Compound; Space group; Theory; ΔHf [eV/atom]
cubic Y6SnGeC2; Fm-3m, No. 225; DFT-HSE06; -0.73
orthorhombic ScTi2B4; Immm, No. 71; DFT-PBEsol; -0.87
orthorhombic Sr2Ni3; Immm, No. 71; DFT-r2SCAN; 0.06
tetragonal Ag2HgSnTe4; I-42m, No. 121; PET-OMat-S (machine-learned potential); -0.17